Relaxed structures from a DFT study of the reaction N-AlMe2* + NH2 → N-AlMe(NH2)* + Me (ligand's substitution by a radical; following N-H* + AlMe3 → N-AlMe2* + CH4; the grafted Al is bonded to one N and one NH2 of the surface) on AlN(10-10), with one NH2 on each top Al and one H on each top N

They can include metastable forms and reference structures, such as a clean host or a free molecule. Learned potentials proposed many of the starting structures, and made any amorphous part.

A slab (Al49CH40N61), relaxed in r2SCAN+rVV10 with the first 72 atoms held:
151
Lattice="10.556 0 0 -4.6852 8.7729 0 0 0 27.5" pbc="T T F"
H 1.182 0.505 6
H 3.919 1.971 6
H 6.657 3.428 6
H -1.161 4.895 6
H 1.577 6.352 6
H 4.315 7.818 6
H 2.739 0.37 6.476
H 5.476 1.83 6.475
H 8.215 3.294 6.476
H 0.396 4.754 6.476
H 3.135 6.218 6.476
H 5.872 7.679 6.476
N 1.778 0.233 6.77
N 4.515 1.695 6.77
N 7.253 3.156 6.771
N -0.566 4.62 6.77
N 2.173 6.081 6.771
N 4.91 7.544 6.77
H 8.093 1.277 7.665
H 0.274 2.738 7.665
H 3.012 4.201 7.665
H 5.75 5.662 7.665
H -2.068 7.125 7.665
H 0.67 8.586 7.665
Al 1.391 0.721 8.49
Al 4.128 2.183 8.49
Al 6.866 3.645 8.49
Al -0.952 5.107 8.49
Al 1.786 6.569 8.49
Al 4.524 8.031 8.49
N 8.298 0.921 8.607
N 0.48 2.384 8.607
N 3.218 3.846 8.607
N 5.956 5.308 8.607
N -1.863 6.77 8.607
N 0.875 8.232 8.607
N 3.023 0.95 9.423
N 5.761 2.412 9.423
N -2.057 3.875 9.423
N 0.681 5.337 9.423
N 3.418 6.799 9.423
N -4.4 8.261 9.423
Al 6.633 0.752 9.457
Al 9.371 2.214 9.457
Al 1.553 3.676 9.457
Al 4.29 5.138 9.457
Al 7.028 6.6 9.457
Al -0.79 8.062 9.457
Al 0.003 0.001 11.213
N 6.924 0.212 11.232
Al 2.741 1.463 11.213
N -0.894 1.674 11.232
Al 5.479 2.925 11.213
N 1.843 3.136 11.232
Al -2.339 4.387 11.213
N 4.581 4.598 11.232
Al 0.398 5.849 11.213
N -3.237 6.06 11.232
Al 3.136 7.311 11.213
N -0.499 7.522 11.232
Al 5.278 0.001 12.131
N 1.648 0.213 12.116
Al 8.016 1.463 12.131
N 4.386 1.676 12.116
Al 0.198 2.925 12.131
N 7.124 3.138 12.116
Al 2.936 4.387 12.131
N -0.694 4.6 12.116
Al 5.673 5.849 12.131
N 2.043 6.062 12.116
Al -2.145 7.311 12.131
N 4.781 7.524 12.116
Al 1.368 0.732 13.905
N 8.294 0.942 13.917
Al 4.109 2.193 13.901
N 0.476 2.407 13.921
Al 6.847 3.657 13.903
N 3.213 3.867 13.919
Al -0.966 5.122 13.908
N 5.95 5.33 13.921
Al 1.767 6.58 13.911
N -1.867 6.792 13.917
Al 4.498 8.039 13.91
N 0.871 8.252 13.92
Al 6.655 0.724 14.819
N 3.02 0.94 14.798
Al 9.383 2.192 14.819
N 5.756 2.401 14.795
Al 1.567 3.66 14.821
N -2.058 3.871 14.796
Al 4.301 5.122 14.82
N 0.676 5.335 14.822
Al -3.513 6.585 14.816
N 3.406 6.792 14.821
Al -0.775 8.034 14.819
N 6.144 8.254 14.802
Al 10.531 0.02 16.577
N 6.932 0.197 16.61
Al 2.726 1.493 16.566
N 9.645 1.671 16.608
Al 5.459 2.953 16.561
N 1.838 3.145 16.61
Al -2.348 4.421 16.564
N 4.572 4.606 16.607
Al 0.431 5.869 16.619
N -3.224 6.077 16.605
Al 3.11 7.291 16.624
N -0.496 7.512 16.615
N 1.647 0.212 17.399
N 4.401 1.649 17.409
N 7.132 3.132 17.38
N -0.684 4.58 17.432
N 4.802 7.494 17.437
Al 7.999 1.463 17.538
Al 0.203 2.887 17.533
Al 2.933 4.381 17.544
Al 5.7 5.813 17.53
Al -2.146 7.326 17.536
Al 0.601 8.763 17.485
N 2.043 6.058 17.566
H 1.469 0.606 18.335
H 4.227 2.051 18.343
H 6.926 3.512 18.313
H -0.841 4.849 18.404
H 4.611 7.743 18.416
N 0.436 2.268 19.241
N 3.231 3.698 19.226
N 5.96 5.225 19.229
N 8.012 1.144 19.326
N -1.97 7.147 19.341
N 0.864 8.233 19.271
Al 1.793 6.531 19.416
H 2.565 3.001 19.541
H -0.34 1.69 19.554
H 6.115 0.189 19.716
H 5.422 4.498 19.678
H -0.055 8.161 19.714
H 8.228 0.251 19.766
H 6.664 5.6 19.847
H -1.547 6.408 19.883
H -2.62 7.64 19.939
H 8.133 1.895 19.991
H 0.646 2.905 19.997
H 3.418 4.304 20.014
H 4.251 6.41 20.03
N 3.412 6.966 20.179
H -0.209 4.887 20.285
C 0.654 5.453 20.646
H 1.277 4.729 21.182
H 3.384 7.18 21.171
H 0.267 6.137 21.414

A slab (Al49CH40N61), relaxed in r2SCAN+rVV10 with the first 72 atoms held:
151
Lattice="10.556 0 0 -4.6852 8.7729 0 0 0 27.5" pbc="T T F"
H 1.182 0.505 6
H 3.919 1.971 6
H 6.657 3.428 6
H -1.161 4.895 6
H 1.577 6.352 6
H 4.315 7.818 6
H 2.739 0.37 6.476
H 5.476 1.83 6.475
H 8.215 3.294 6.476
H 0.396 4.754 6.476
H 3.135 6.218 6.476
H 5.872 7.679 6.476
N 1.778 0.233 6.77
N 4.515 1.695 6.77
N 7.253 3.156 6.771
N -0.566 4.62 6.77
N 2.173 6.081 6.771
N 4.91 7.544 6.77
H 8.093 1.277 7.665
H 0.274 2.738 7.665
H 3.012 4.201 7.665
H 5.75 5.662 7.665
H -2.068 7.125 7.665
H 0.67 8.586 7.665
Al 1.391 0.721 8.49
Al 4.128 2.183 8.49
Al 6.866 3.645 8.49
Al -0.952 5.107 8.49
Al 1.786 6.569 8.49
Al 4.524 8.031 8.49
N 8.298 0.921 8.607
N 0.48 2.384 8.607
N 3.218 3.846 8.607
N 5.956 5.308 8.607
N -1.863 6.77 8.607
N 0.875 8.232 8.607
N 3.023 0.95 9.423
N 5.761 2.412 9.423
N -2.057 3.875 9.423
N 0.681 5.337 9.423
N 3.418 6.799 9.423
N -4.4 8.261 9.423
Al 6.633 0.752 9.457
Al 9.371 2.214 9.457
Al 1.553 3.676 9.457
Al 4.29 5.138 9.457
Al 7.028 6.6 9.457
Al -0.79 8.062 9.457
Al 0.003 0.001 11.213
N 6.924 0.212 11.232
Al 2.741 1.463 11.213
N -0.894 1.674 11.232
Al 5.479 2.925 11.213
N 1.843 3.136 11.232
Al -2.339 4.387 11.213
N 4.581 4.598 11.232
Al 0.398 5.849 11.213
N -3.237 6.06 11.232
Al 3.136 7.311 11.213
N -0.499 7.522 11.232
Al 5.278 0.001 12.131
N 1.648 0.213 12.116
Al 8.016 1.463 12.131
N 4.386 1.676 12.116
Al 0.198 2.925 12.131
N 7.124 3.138 12.116
Al 2.936 4.387 12.131
N -0.694 4.6 12.116
Al 5.673 5.849 12.131
N 2.043 6.062 12.116
Al -2.145 7.311 12.131
N 4.781 7.524 12.116
Al 1.369 0.731 13.904
N 8.294 0.943 13.917
Al 4.109 2.193 13.901
N 0.476 2.407 13.921
Al 6.847 3.658 13.905
N 3.214 3.868 13.919
Al -0.967 5.121 13.91
N 5.95 5.331 13.921
Al 1.765 6.579 13.912
N -1.867 6.791 13.917
Al 4.497 8.039 13.908
N 0.873 8.253 13.921
Al 6.654 0.726 14.819
N 3.019 0.939 14.795
Al -1.174 2.197 14.816
N 5.756 2.401 14.799
Al 1.567 3.662 14.82
N -2.061 3.872 14.802
Al 4.302 5.121 14.821
N 0.677 5.335 14.821
Al -3.511 6.582 14.819
N 3.406 6.793 14.822
Al -0.773 8.033 14.819
N 6.143 8.252 14.796
Al 10.532 0.026 16.564
N 6.933 0.205 16.615
Al 2.725 1.494 16.562
N 9.643 1.674 16.605
Al 5.459 2.953 16.566
N 1.845 3.15 16.607
Al -2.344 4.42 16.578
N 4.58 4.609 16.61
Al 0.426 5.859 16.624
N -3.223 6.074 16.608
Al 3.098 7.294 16.619
N -0.49 7.509 16.61
N 1.646 0.203 17.38
N 4.397 1.648 17.41
N 7.124 3.137 17.401
N -0.683 4.566 17.437
N 4.79 7.504 17.431
Al 8.005 1.472 17.536
Al 0.214 2.884 17.529
Al 2.943 4.387 17.544
Al 5.703 5.825 17.533
Al -2.134 7.326 17.539
Al 0.597 8.762 17.485
N 2.045 6.059 17.567
H 1.446 0.584 18.315
H 4.159 2.017 18.343
H 6.895 3.502 18.337
H -0.786 4.862 18.415
H 4.655 7.786 18.403
N 0.55 2.348 19.233
N 3.341 3.758 19.226
N 6.085 5.289 19.242
N 8.057 1.219 19.34
N -1.875 7.136 19.325
N 0.895 8.251 19.271
Al 1.791 6.531 19.416
H 4.289 3.926 19.545
H 6.998 5.606 19.557
H 6.153 0.204 19.709
H 1.453 2.375 19.683
H -0.024 8.189 19.72
H -0.151 1.942 19.834
H -1.248 6.463 19.764
H 8.417 0.442 19.874
H 8.044 2.032 19.943
H 2.729 3.936 20.011
H 0.517 4.423 20.029
H 5.438 5.471 19.996
H -2.568 7.446 19.992
N 0.529 5.429 20.182
H 4.271 7.28 20.29
C 3.32 6.875 20.647
H 0.372 5.569 21.175
H 3.575 5.95 21.176
H 2.965 7.57 21.42

A slab (Al49CH40N61), relaxed in r2SCAN+rVV10 with the first 72 atoms held:
151
Lattice="10.556 0 0 -4.6852 8.7729 0 0 0 27.5" pbc="T T F"
H 1.182 0.505 6
H 3.919 1.971 6
H 6.657 3.428 6
H -1.161 4.895 6
H 1.577 6.352 6
H 4.315 7.818 6
H 2.739 0.37 6.476
H 5.476 1.83 6.475
H 8.215 3.294 6.476
H 0.396 4.754 6.476
H 3.135 6.218 6.476
H 5.872 7.679 6.476
N 1.778 0.233 6.77
N 4.515 1.695 6.77
N 7.253 3.156 6.771
N -0.566 4.62 6.77
N 2.173 6.081 6.771
N 4.91 7.544 6.77
H 8.093 1.277 7.665
H 0.274 2.738 7.665
H 3.012 4.201 7.665
H 5.75 5.662 7.665
H -2.068 7.125 7.665
H 0.67 8.586 7.665
Al 1.391 0.721 8.49
Al 4.128 2.183 8.49
Al 6.866 3.645 8.49
Al -0.952 5.107 8.49
Al 1.786 6.569 8.49
Al 4.524 8.031 8.49
N 8.298 0.921 8.607
N 0.48 2.384 8.607
N 3.218 3.846 8.607
N 5.956 5.308 8.607
N -1.863 6.77 8.607
N 0.875 8.232 8.607
N 3.023 0.95 9.423
N 5.761 2.412 9.423
N -2.057 3.875 9.423
N 0.681 5.337 9.423
N 3.418 6.799 9.423
N -4.4 8.261 9.423
Al 6.633 0.752 9.457
Al 9.371 2.214 9.457
Al 1.553 3.676 9.457
Al 4.29 5.138 9.457
Al 7.028 6.6 9.457
Al -0.79 8.062 9.457
Al 0.003 0.001 11.213
N 6.924 0.212 11.232
Al 2.741 1.463 11.213
N -0.894 1.674 11.232
Al 5.479 2.925 11.213
N 1.843 3.136 11.232
Al -2.339 4.387 11.213
N 4.581 4.598 11.232
Al 0.398 5.849 11.213
N -3.237 6.06 11.232
Al 3.136 7.311 11.213
N -0.499 7.522 11.232
Al 5.278 0.001 12.131
N 1.648 0.213 12.116
Al 8.016 1.463 12.131
N 4.386 1.676 12.116
Al 0.198 2.925 12.131
N 7.124 3.138 12.116
Al 2.936 4.387 12.131
N -0.694 4.6 12.116
Al 5.673 5.849 12.131
N 2.043 6.062 12.116
Al -2.145 7.311 12.131
N 4.781 7.524 12.116
Al 1.37 0.73 13.909
N 8.294 0.944 13.917
Al 4.109 2.193 13.905
N 0.476 2.404 13.92
Al 6.846 3.655 13.907
N 3.214 3.867 13.917
Al -0.97 5.12 13.907
N 5.954 5.33 13.918
Al 1.766 6.579 13.909
N -1.866 6.793 13.916
Al 4.499 8.041 13.909
N 0.872 8.253 13.92
Al 6.653 0.726 14.82
N 3.021 0.943 14.808
Al -1.17 2.191 14.819
N 5.753 2.401 14.807
Al 1.566 3.658 14.815
N -2.061 3.867 14.802
Al 4.305 5.123 14.812
N 0.672 5.331 14.811
Al -3.511 6.584 14.816
N 3.409 6.794 14.812
Al -0.773 8.037 14.819
N 6.144 8.254 14.808
Al 10.528 0.016 16.588
N 6.934 0.215 16.61
Al 2.728 1.481 16.583
N 9.652 1.675 16.61
Al 5.462 2.944 16.58
N 1.849 3.139 16.605
Al -2.345 4.419 16.572
N 4.585 4.599 16.596
Al 0.423 5.876 16.604
N -3.22 6.072 16.601
Al 3.099 7.304 16.61
N -0.498 7.518 16.607
N 1.643 0.201 17.41
N 7.128 3.141 17.416
N -0.678 4.577 17.425
N 4.783 7.493 17.437
Al 8.011 1.467 17.539
N 4.405 1.636 17.452
Al 0.215 2.891 17.531
Al 2.928 4.416 17.476
Al 5.702 5.825 17.517
N 2.035 6.065 17.504
Al -2.134 7.321 17.538
Al 0.622 8.721 17.519
H 1.482 0.591 18.35
H 4.229 1.969 18.403
H 6.898 3.47 18.362
H -0.83 4.862 18.395
H 4.598 7.683 18.432
N 0.511 2.302 19.238
N 6.015 5.302 19.249
N 8.077 1.158 19.33
N 3.117 4.226 19.3
N -1.889 7.104 19.323
N 0.987 8.129 19.26
Al 1.922 6.297 19.447
H 6.977 5.477 19.529
H -0.258 1.741 19.592
H 4.074 4.262 19.644
H 6.291 0.06 19.676
H 8.458 0.327 19.765
H 2.641 3.479 19.789
H -1.267 6.49 19.825
H 0.119 8.101 19.792
H 5.455 5.81 19.926
H 8.14 1.93 19.98
H 0.735 2.958 19.974
H -2.602 7.423 19.966
H -0.249 4.823 20.319
N 3.402 6.986 20.356
C 0.599 5.419 20.674
H 3.851 6.285 20.935
H 3.146 7.723 21.007
H 1.168 4.746 21.326
H 0.178 6.18 21.344

A slab (Al49CH40N61), relaxed in r2SCAN+rVV10 with the first 72 atoms held:
151
Lattice="10.556 0 0 -4.6852 8.7729 0 0 0 30" pbc="T T F"
H 1.182 0.505 6
H 3.919 1.971 6
H 6.657 3.428 6
H -1.161 4.895 6
H 1.577 6.352 6
H 4.315 7.818 6
H 2.739 0.37 6.476
H 5.476 1.83 6.475
H 8.215 3.294 6.476
H 0.396 4.754 6.475
H 3.135 6.218 6.476
H 5.872 7.679 6.476
N 1.778 0.233 6.77
N 4.515 1.695 6.77
N 7.253 3.156 6.771
N -0.566 4.62 6.77
N 2.173 6.081 6.771
N 4.91 7.544 6.77
H 8.093 1.277 7.665
H 0.274 2.738 7.665
H 3.012 4.201 7.665
H 5.75 5.662 7.665
H -2.068 7.125 7.665
H 0.67 8.586 7.665
Al 1.391 0.721 8.49
Al 4.128 2.183 8.49
Al 6.866 3.645 8.49
Al -0.952 5.107 8.49
Al 1.786 6.569 8.49
Al 4.524 8.031 8.49
N 8.298 0.921 8.607
N 0.48 2.384 8.607
N 3.218 3.846 8.607
N 5.956 5.308 8.607
N -1.863 6.77 8.607
N 0.875 8.232 8.607
N 3.023 0.95 9.423
N 5.761 2.412 9.423
N -2.057 3.875 9.423
N 0.681 5.337 9.423
N 3.418 6.799 9.423
N -4.4 8.261 9.423
Al 6.633 0.752 9.457
Al 9.371 2.214 9.457
Al 1.553 3.676 9.457
Al 4.29 5.138 9.457
Al 7.028 6.6 9.457
Al -0.79 8.062 9.457
Al 0.003 0.001 11.213
N 6.924 0.212 11.232
Al 2.741 1.463 11.213
N -0.894 1.674 11.232
Al 5.479 2.925 11.213
N 1.843 3.136 11.232
Al -2.339 4.387 11.213
N 4.581 4.598 11.232
Al 0.398 5.849 11.213
N -3.237 6.06 11.232
Al 3.136 7.311 11.213
N -0.499 7.522 11.232
Al 5.278 0.001 12.131
N 1.648 0.213 12.116
Al 8.016 1.463 12.131
N 4.386 1.676 12.116
Al 0.198 2.925 12.131
N 7.124 3.138 12.116
Al 2.936 4.387 12.131
N -0.694 4.6 12.116
Al 5.673 5.849 12.131
N 2.043 6.062 12.116
Al -2.145 7.311 12.131
N 4.781 7.524 12.116
Al 1.368 0.732 13.905
N 8.294 0.942 13.917
Al 4.109 2.193 13.901
N 0.476 2.407 13.921
Al 6.847 3.657 13.903
N 3.213 3.867 13.919
Al -0.966 5.122 13.908
N 5.95 5.33 13.921
Al 1.767 6.58 13.911
N -1.867 6.792 13.917
Al 4.498 8.039 13.91
N 0.871 8.252 13.92
Al 6.655 0.724 14.819
N 3.02 0.94 14.798
Al 9.383 2.192 14.819
N 5.756 2.401 14.795
Al 1.567 3.66 14.821
N -2.058 3.871 14.796
Al 4.301 5.122 14.82
N 0.676 5.335 14.822
Al -3.513 6.585 14.816
N 3.406 6.792 14.821
Al -0.775 8.034 14.819
N 6.144 8.254 14.802
Al 10.531 0.02 16.577
N 6.932 0.197 16.61
Al 2.726 1.493 16.566
N 9.645 1.671 16.608
Al 5.459 2.953 16.561
N 1.838 3.145 16.61
Al -2.348 4.421 16.564
N 4.572 4.606 16.607
Al 0.431 5.869 16.619
N -3.224 6.077 16.605
Al 3.11 7.291 16.624
N -0.496 7.512 16.615
N 1.647 0.212 17.399
N 4.401 1.649 17.409
N 7.132 3.132 17.38
N -0.684 4.58 17.432
N 4.802 7.494 17.437
Al 7.999 1.463 17.538
Al 0.203 2.887 17.533
Al 2.933 4.381 17.544
Al 5.7 5.813 17.53
Al -2.146 7.326 17.536
Al 0.601 8.763 17.485
N 2.043 6.058 17.566
H 1.469 0.606 18.335
H 4.227 2.051 18.343
H 6.926 3.512 18.313
H -0.841 4.849 18.404
H 4.611 7.743 18.416
N 0.436 2.268 19.241
N 3.232 3.698 19.226
N 5.96 5.225 19.229
N 8.012 1.144 19.326
N -1.969 7.147 19.341
N 0.864 8.234 19.271
Al 1.793 6.531 19.416
H 2.565 3.001 19.541
H -0.34 1.691 19.554
H 6.115 0.189 19.716
H 5.422 4.498 19.678
H -0.055 8.161 19.714
H 8.228 0.251 19.766
H 6.664 5.6 19.847
H -1.547 6.408 19.883
H -2.62 7.639 19.939
H 8.133 1.895 19.991
H 0.647 2.905 19.997
H 3.418 4.304 20.014
H 4.251 6.41 20.03
N 3.412 6.966 20.179
H -0.209 4.887 20.285
C 0.655 5.454 20.646
H 1.278 4.729 21.182
H 3.384 7.18 21.171
H 0.267 6.137 21.414

A slab (Al49CH40N61), relaxed in r2SCAN+rVV10 with the first 72 atoms held:
151
Lattice="10.556 0 0 -4.6852 8.7729 0 0 0 30" pbc="T T F"
H 1.182 0.505 6
H 3.919 1.971 6
H 6.657 3.428 6
H -1.161 4.895 6
H 1.577 6.352 6
H 4.315 7.818 6
H 2.739 0.37 6.476
H 5.476 1.83 6.475
H 8.215 3.294 6.476
H 0.396 4.754 6.475
H 3.135 6.218 6.476
H 5.872 7.679 6.476
N 1.778 0.233 6.77
N 4.515 1.695 6.77
N 7.253 3.156 6.771
N -0.566 4.62 6.77
N 2.173 6.081 6.771
N 4.91 7.544 6.77
H 8.093 1.277 7.665
H 0.274 2.738 7.665
H 3.012 4.201 7.665
H 5.75 5.662 7.665
H -2.068 7.125 7.665
H 0.67 8.586 7.665
Al 1.391 0.721 8.49
Al 4.128 2.183 8.49
Al 6.866 3.645 8.49
Al -0.952 5.107 8.49
Al 1.786 6.569 8.49
Al 4.524 8.031 8.49
N 8.298 0.921 8.607
N 0.48 2.384 8.607
N 3.218 3.846 8.607
N 5.956 5.308 8.607
N -1.863 6.77 8.607
N 0.875 8.232 8.607
N 3.023 0.95 9.423
N 5.761 2.412 9.423
N -2.057 3.875 9.423
N 0.681 5.337 9.423
N 3.418 6.799 9.423
N -4.4 8.261 9.423
Al 6.633 0.752 9.457
Al 9.371 2.214 9.457
Al 1.553 3.676 9.457
Al 4.29 5.138 9.457
Al 7.028 6.6 9.457
Al -0.79 8.062 9.457
Al 0.003 0.001 11.213
N 6.924 0.212 11.232
Al 2.741 1.463 11.213
N -0.894 1.674 11.232
Al 5.479 2.925 11.213
N 1.843 3.136 11.232
Al -2.339 4.387 11.213
N 4.581 4.598 11.232
Al 0.398 5.849 11.213
N -3.237 6.06 11.232
Al 3.136 7.311 11.213
N -0.499 7.522 11.232
Al 5.278 0.001 12.131
N 1.648 0.213 12.116
Al 8.016 1.463 12.131
N 4.386 1.676 12.116
Al 0.198 2.925 12.131
N 7.124 3.138 12.116
Al 2.936 4.387 12.131
N -0.694 4.6 12.116
Al 5.673 5.849 12.131
N 2.043 6.062 12.116
Al -2.145 7.311 12.131
N 4.781 7.524 12.116
Al 1.37 0.73 13.909
N 8.294 0.944 13.917
Al 4.109 2.193 13.905
N 0.476 2.404 13.92
Al 6.846 3.655 13.907
N 3.214 3.867 13.917
Al -0.97 5.12 13.907
N 5.954 5.33 13.918
Al 1.766 6.579 13.909
N -1.866 6.793 13.916
Al 4.499 8.041 13.909
N 0.872 8.253 13.92
Al 6.653 0.726 14.82
N 3.021 0.943 14.808
Al -1.17 2.191 14.819
N 5.753 2.401 14.807
Al 1.566 3.658 14.815
N -2.061 3.867 14.802
Al 4.305 5.123 14.812
N 0.672 5.331 14.811
Al -3.511 6.584 14.816
N 3.409 6.794 14.812
Al -0.773 8.037 14.819
N 6.144 8.254 14.808
Al 10.528 0.016 16.588
N 6.934 0.215 16.61
Al 2.728 1.481 16.583
N 9.652 1.675 16.61
Al 5.462 2.944 16.58
N 1.849 3.139 16.605
Al -2.345 4.419 16.572
N 4.586 4.599 16.596
Al 0.423 5.876 16.604
N -3.22 6.072 16.601
Al 3.099 7.304 16.61
N -0.498 7.518 16.607
N 1.643 0.201 17.41
N 7.128 3.141 17.416
N -0.678 4.577 17.425
N 4.783 7.493 17.437
Al 8.011 1.467 17.539
N 4.405 1.636 17.452
Al 0.215 2.891 17.531
Al 2.928 4.415 17.476
Al 5.702 5.825 17.517
N 2.035 6.065 17.504
Al -2.134 7.321 17.538
Al 0.622 8.721 17.519
H 1.482 0.591 18.35
H 4.229 1.969 18.403
H 6.898 3.47 18.362
H -0.83 4.862 18.395
H 4.599 7.683 18.432
N 0.511 2.302 19.238
N 6.015 5.302 19.249
N 8.077 1.158 19.33
N 3.117 4.226 19.3
N -1.889 7.103 19.323
N 0.987 8.129 19.26
Al 1.922 6.297 19.447
H 6.977 5.477 19.529
H -0.258 1.741 19.592
H 4.074 4.262 19.643
H 6.291 0.06 19.675
H 8.459 0.327 19.765
H 2.642 3.479 19.79
H -1.266 6.49 19.824
H 0.119 8.102 19.793
H 5.455 5.81 19.926
H 8.14 1.93 19.98
H 0.736 2.959 19.973
H -2.601 7.422 19.966
H -0.249 4.823 20.319
N 3.402 6.986 20.356
C 0.599 5.419 20.674
H 3.851 6.285 20.935
H 3.146 7.723 21.007
H 1.169 4.746 21.326
H 0.178 6.18 21.344

A slab (Al49CH40N61), relaxed in r2SCAN+rVV10 with the first 72 atoms held:
151
Lattice="10.556 0 0 -4.6852 8.7729 0 0 0 30" pbc="T T F"
H 1.182 0.505 6
H 3.92 1.971 6
H 6.657 3.428 6
H -1.161 4.895 6
H 1.577 6.352 6
H 4.315 7.818 6
H 2.739 0.37 6.476
H 5.476 1.83 6.475
H 8.215 3.294 6.476
H 0.396 4.754 6.476
H 3.135 6.218 6.476
H 5.872 7.679 6.476
N 1.778 0.233 6.77
N 4.515 1.695 6.77
N 7.253 3.156 6.77
N -0.566 4.62 6.77
N 2.173 6.081 6.771
N 4.91 7.544 6.77
H 8.093 1.277 7.665
H 0.274 2.738 7.665
H 3.012 4.201 7.665
H 5.75 5.662 7.665
H -2.068 7.125 7.665
H 0.67 8.586 7.665
Al 1.391 0.721 8.49
Al 4.128 2.183 8.49
Al 6.866 3.645 8.49
Al -0.952 5.107 8.49
Al 1.786 6.569 8.49
Al 4.524 8.031 8.49
N 8.298 0.921 8.608
N 0.48 2.384 8.607
N 3.218 3.846 8.607
N 5.956 5.308 8.607
N -1.863 6.77 8.607
N 0.875 8.232 8.607
N 3.023 0.95 9.423
N 5.761 2.412 9.423
N -2.057 3.875 9.423
N 0.681 5.337 9.423
N 3.418 6.799 9.423
N -4.4 8.261 9.423
Al 6.633 0.752 9.457
Al 9.371 2.214 9.457
Al 1.553 3.676 9.457
Al 4.29 5.138 9.457
Al 7.028 6.6 9.457
Al -0.79 8.062 9.457
Al 0.003 0.001 11.213
N 6.924 0.212 11.232
Al 2.741 1.463 11.213
N -0.894 1.674 11.232
Al 5.479 2.925 11.213
N 1.844 3.136 11.232
Al -2.339 4.387 11.213
N 4.581 4.598 11.232
Al 0.398 5.849 11.213
N -3.237 6.06 11.232
Al 3.136 7.311 11.213
N -0.499 7.522 11.232
Al 5.278 0.001 12.131
N 1.648 0.214 12.116
Al 8.016 1.463 12.131
N 4.386 1.676 12.116
Al 0.198 2.925 12.131
N 7.124 3.138 12.116
Al 2.936 4.387 12.131
N -0.694 4.6 12.116
Al 5.673 5.849 12.131
N 2.043 6.062 12.116
Al -2.145 7.311 12.131
N 4.781 7.524 12.116
Al 1.369 0.732 13.904
N 8.294 0.943 13.917
Al 4.109 2.193 13.902
N 0.476 2.407 13.921
Al 6.847 3.658 13.906
N 3.214 3.868 13.919
Al -0.966 5.122 13.91
N 5.95 5.331 13.921
Al 1.765 6.579 13.912
N -1.866 6.791 13.917
Al 4.497 8.039 13.908
N 0.873 8.253 13.921
Al 6.654 0.727 14.819
N 3.019 0.939 14.795
Al -1.174 2.197 14.816
N 5.756 2.402 14.799
Al 1.567 3.662 14.821
N -2.061 3.872 14.802
Al 4.302 5.121 14.821
N 0.677 5.335 14.822
Al -3.511 6.582 14.819
N 3.406 6.794 14.822
Al -0.773 8.033 14.819
N 6.143 8.252 14.796
Al 10.532 0.026 16.564
N 6.933 0.206 16.615
Al 2.725 1.494 16.562
N 9.644 1.675 16.605
Al 5.459 2.954 16.566
N 1.845 3.15 16.608
Al -2.344 4.42 16.578
N 4.579 4.61 16.61
Al 0.426 5.86 16.624
N -3.222 6.074 16.608
Al 3.099 7.294 16.619
N -0.489 7.509 16.61
N 1.646 0.203 17.381
N 4.397 1.649 17.41
N 7.123 3.138 17.401
N -0.684 4.566 17.437
N 4.79 7.504 17.431
Al 8.006 1.473 17.535
Al 0.213 2.884 17.53
Al 2.943 4.387 17.545
Al 5.703 5.825 17.532
Al -2.134 7.326 17.539
Al 0.598 8.762 17.485
N 2.045 6.06 17.567
H 1.445 0.586 18.315
H 4.16 2.017 18.344
H 6.895 3.503 18.337
H -0.788 4.862 18.416
H 4.654 7.784 18.404
N 0.559 2.343 19.23
N 3.344 3.76 19.226
N 6.086 5.289 19.241
N 8.058 1.223 19.341
N -1.874 7.133 19.325
N 0.898 8.253 19.271
Al 1.794 6.533 19.416
H 4.294 3.927 19.54
H 6.999 5.608 19.554
H 6.161 0.204 19.706
H 1.463 2.389 19.676
H -0.018 8.194 19.725
H -0.14 1.961 19.849
H -1.243 6.464 19.764
H 8.438 0.456 19.875
H 8.036 2.038 19.94
H 2.737 3.945 20.014
H 0.523 4.425 20.028
H 5.44 5.471 19.996
H -2.561 7.45 19.994
N 0.534 5.43 20.184
H 4.277 7.278 20.285
C 3.324 6.878 20.645
H 0.379 5.566 21.177
H 3.576 5.957 21.181
H 2.973 7.581 21.413
